{"compound": "In2S3 (2 1 1)", "space_group": "I41md, #109", "method": "r²SCAN+rVV10", "remark": "perhaps lowered by a distortion", "surface energy [J/m²]": 0.5}